Computed values

[r2SCAN+U shifted to the HSE06 gap] KUSiO5 (C2/c): E_onset (direct absorption, α = 1/μm) = 4.94 eV, theoretical E_onset − E_g = 1.01 eV, E_onset (direct absorption, α = 10/μm) = 5.18 eV, absorption coefficient at 589 nm from direct transitions = 0.00 per μm, ideal solar cell efficiency for a 0.5 μm thick absorber with direct absorption only = 0.0 %
[r2SCAN shifted to the HSE06 gap] monoclinic NaZn3(H2AsO4)(AsO4)2 (C2/c): E_onset (direct absorption, α = 1/μm) = 5.18 eV, theoretical E_onset − E_g = 0.56 eV, E_onset (direct absorption, α = 10/μm) = 6.10 eV, absorption coefficient at 589 nm from direct transitions = 0.00 per μm, ideal solar cell efficiency for a 0.5 μm thick absorber with direct absorption only = 0.0 %
[r2SCAN+rVV10 shifted to the HSE06 gap] orthorhombic CsH2F (Pmmn): E_onset (direct absorption, α = 1/μm) = 6.83 eV, theoretical E_onset − E_g = 0.17 eV, E_onset (direct absorption, α = 10/μm) = 8.04 eV, absorption coefficient at 589 nm from direct transitions = 0.00 per μm, ideal solar cell efficiency for a 0.5 μm thick absorber with direct absorption only = 0.0 %
[r2SCAN+rVV10 shifted to the HSE06 gap] monoclinic C3H6BrLiN2 (P21/c): E_onset (direct absorption, α = 1/μm) = 5.97 eV, theoretical E_onset − E_g = 0.14 eV, E_onset (direct absorption, α = 10/μm) = 6.53 eV, absorption coefficient at 589 nm from direct transitions = 0.00 per μm, ideal solar cell efficiency for a 0.5 μm thick absorber with direct absorption only = 0.0 %
[r2SCAN shifted to the HSE06 gap] orthorhombic KZnAlF6 (Pnma): E_onset (direct absorption, α = 1/μm) = 8.76 eV, theoretical E_onset − E_g = 1.11 eV, E_onset (direct absorption, α = 10/μm) = 9.41 eV, absorption coefficient at 589 nm from direct transitions = 0.00 per μm, ideal solar cell efficiency for a 0.5 μm thick absorber with direct absorption only = 0.0 %
[r2SCAN+rVV10 shifted to the HSE06 gap] trigonal Pu3SeBr7 (P3m1): E_onset (direct absorption, α = 1/μm) = 2.99 eV, theoretical E_onset − E_g = 0.06 eV, E_onset (direct absorption, α = 10/μm) = 3.42 eV, absorption coefficient at 589 nm from direct transitions = 0.00 per μm, ideal solar cell efficiency for a 0.5 μm thick absorber with direct absorption only = 4.4 %
[r2SCAN shifted to the HSE06 gap] monoclinic KSmP2S6 (P21) (remark: 4f levels left out): E_onset (direct absorption, α = 1/μm) = 3.80 eV, theoretical E_onset − E_g = 0.22 eV, E_onset (direct absorption, α = 10/μm) = 4.03 eV, absorption coefficient at 589 nm from direct transitions = 0.00 per μm, ideal solar cell efficiency for a 0.5 μm thick absorber with direct absorption only = 0.4 %
[r2SCAN shifted to the HSE06 gap] monoclinic CaTiGe2O7 (C2): E_onset (direct absorption, α = 1/μm) = 5.06 eV, theoretical E_onset − E_g = 0.11 eV, E_onset (direct absorption, α = 10/μm) = 5.25 eV, absorption coefficient at 589 nm from direct transitions = 0.00 per μm, ideal solar cell efficiency for a 0.5 μm thick absorber with direct absorption only = 0.0 %
[r2SCAN+U+rVV10 shifted to the HSE06 gap] trigonal Cs3LiCo2Br8 (P-3m1): E_onset (direct absorption, α = 1/μm) = 4.23 eV, theoretical E_onset − E_g = 0.17 eV, E_onset (direct absorption, α = 10/μm) = 4.43 eV, absorption coefficient at 589 nm from direct transitions = 0.00 per μm, ideal solar cell efficiency for a 0.5 μm thick absorber with direct absorption only = 0.0 %
[r2SCAN+U shifted to the HSE06 gap] MgCrVO4 (Imma): E_onset (direct absorption, α = 1/μm) = 3.00 eV, theoretical E_onset − E_g = 0.33 eV, E_onset (direct absorption, α = 10/μm) = 3.03 eV, absorption coefficient at 589 nm from direct transitions = 0.00 per μm, ideal solar cell efficiency for a 0.5 μm thick absorber with direct absorption only = 3.7 %
[r2SCAN+rVV10 shifted to the HSE06 gap] CsZn2Br5 (P21/m): E_onset (direct absorption, α = 1/μm) = 4.59 eV, theoretical E_onset − E_g = 0.08 eV, E_onset (direct absorption, α = 10/μm) = 5.21 eV, absorption coefficient at 589 nm from direct transitions = 0.00 per μm, ideal solar cell efficiency for a 0.5 μm thick absorber with direct absorption only = 0.0 %
[r2SCAN shifted to the HSE06 gap] monoclinic BaSc2Ge3O10 (P21/m): E_onset (direct absorption, α = 1/μm) = 5.83 eV, theoretical E_onset − E_g = 0.16 eV, E_onset (direct absorption, α = 10/μm) = 6.49 eV, absorption coefficient at 589 nm from direct transitions = 0.00 per μm, ideal solar cell efficiency for a 0.5 μm thick absorber with direct absorption only = 0.0 %
[r2SCAN shifted to the HSE06 gap] triclinic Li2(UO2)3(P2O7)2 (P-1): E_onset (direct absorption, α = 1/μm) = 4.74 eV, theoretical E_onset − E_g = 0.14 eV, E_onset (direct absorption, α = 10/μm) = 5.08 eV, absorption coefficient at 589 nm from direct transitions = 0.00 per μm, ideal solar cell efficiency for a 0.5 μm thick absorber with direct absorption only = 0.0 %
[r2SCAN shifted to the HSE06 gap] trigonal AgIn(BF4)2 (P-3): E_onset (direct absorption, α = 1/μm) = 6.38 eV, theoretical E_onset − E_g = 1.38 eV, E_onset (direct absorption, α = 10/μm) = 6.55 eV, absorption coefficient at 589 nm from direct transitions = 0.00 per μm, ideal solar cell efficiency for a 0.5 μm thick absorber with direct absorption only = 0.0 %
[r2SCAN shifted to the HSE06 gap] monoclinic Rb3YAc2O6 (C2/m): E_onset (direct absorption, α = 1/μm) = 4.70 eV, theoretical E_onset − E_g = 0.22 eV, E_onset (direct absorption, α = 10/μm) = 5.22 eV, absorption coefficient at 589 nm from direct transitions = 0.00 per μm, ideal solar cell efficiency for a 0.5 μm thick absorber with direct absorption only = 0.0 %
[r2SCAN shifted to the HSE06 gap] triclinic RaPuO4(OH)·H2O (P-1): E_onset (direct absorption, α = 1/μm) = 3.83 eV, theoretical E_onset − E_g = 0.19 eV, E_onset (direct absorption, α = 10/μm) = 4.09 eV, absorption coefficient at 589 nm from direct transitions = 0.00 per μm, ideal solar cell efficiency for a 0.5 μm thick absorber with direct absorption only = 0.3 %
[r2SCAN shifted to the HSE06 gap] trigonal Ca2Mg(CO3)3 (P31c): E_onset (direct absorption, α = 1/μm) = 7.21 eV, theoretical E_onset − E_g = 0.52 eV, E_onset (direct absorption, α = 10/μm) = 8.37 eV, absorption coefficient at 589 nm from direct transitions = 0.00 per μm, ideal solar cell efficiency for a 0.5 μm thick absorber with direct absorption only = 0.0 %
[r2SCAN+U shifted to the HSE06 gap] monoclinic Na3Cr2MoO6 (C2/m): E_onset (direct absorption, α = 1/μm) = 4.15 eV, theoretical E_onset − E_g = 1.01 eV, E_onset (direct absorption, α = 10/μm) = 4.56 eV, absorption coefficient at 589 nm from direct transitions = 0.00 per μm, ideal solar cell efficiency for a 0.5 μm thick absorber with direct absorption only = 0.0 %
[r2SCAN+rVV10 shifted to the HSE06 gap] orthorhombic KH2Br (Pmmn): E_onset (direct absorption, α = 1/μm) = 6.17 eV, theoretical E_onset − E_g = 0.04 eV, E_onset (direct absorption, α = 10/μm) = 6.56 eV, absorption coefficient at 589 nm from direct transitions = 0.00 per μm, ideal solar cell efficiency for a 0.5 μm thick absorber with direct absorption only = 0.0 %
[r2SCAN+rVV10 shifted to the HSE06 gap] monoclinic C18H16N2S4 (P21/c): E_onset (direct absorption, α = 1/μm) = 4.16 eV, theoretical E_onset − E_g = 0.05 eV, E_onset (direct absorption, α = 10/μm) = 4.17 eV, absorption coefficient at 589 nm from direct transitions = 0.00 per μm, ideal solar cell efficiency for a 0.5 μm thick absorber with direct absorption only = 0.0 %
[r2SCAN shifted to the HSE06 gap] rhombohedral PbY2CdO6 (R3): E_onset (direct absorption, α = 1/μm) = 3.20 eV, theoretical E_onset − E_g = 0.38 eV, E_onset (direct absorption, α = 10/μm) = 3.64 eV, absorption coefficient at 589 nm from direct transitions = 0.00 per μm, ideal solar cell efficiency for a 0.5 μm thick absorber with direct absorption only = 3.5 %
[r2SCAN+rVV10 shifted to the HSE06 gap] rhombohedral Rb2TmInI6 (R-3) (remark: 4f levels left out): E_onset (direct absorption, α = 1/μm) = 3.27 eV, theoretical E_onset − E_g = 0.01 eV, E_onset (direct absorption, α = 10/μm) = 3.51 eV, absorption coefficient at 589 nm from direct transitions = 0.00 per μm, ideal solar cell efficiency for a 0.5 μm thick absorber with direct absorption only = 2.4 %
[r2SCAN shifted to the HSE06 gap] SrGe2O5 (C2/c): E_onset (direct absorption, α = 1/μm) = 4.79 eV, theoretical E_onset − E_g = 0.44 eV, E_onset (direct absorption, α = 10/μm) = 5.62 eV, absorption coefficient at 589 nm from direct transitions = 0.00 per μm, ideal solar cell efficiency for a 0.5 μm thick absorber with direct absorption only = 0.0 %
[r2SCAN+rVV10 shifted to the HSE06 gap] monoclinic C11H11N3O2 (Cc): E_onset (direct absorption, α = 1/μm) = 4.07 eV, theoretical E_onset − E_g = 0.11 eV, E_onset (direct absorption, α = 10/μm) = 4.07 eV, absorption coefficient at 589 nm from direct transitions = 0.00 per μm, ideal solar cell efficiency for a 0.5 μm thick absorber with direct absorption only = 0.0 %